PBE run on Zn2AlSi2N5 (space group P21) finished: bulk modulus K = 190 GPa
r2SCAN+U run on Al5CrO6(OH)6 (space group P21/m) finished: bulk modulus K = 154 GPa